DFT results

Ba8IrPdPt2 (space group Cmmm) by DFT (r2SCAN) → field gradient Vzz (Pt) 5.33 ×10²¹ V/m², field gradient's asymmetry (Pt) 1